ordered AlAs0.4Sb0.6 (R-3m) ((11-20) plane strained biaxially by -3%) was studied in LAK, where its mean atomic volume equals 21.1 Å³/atom.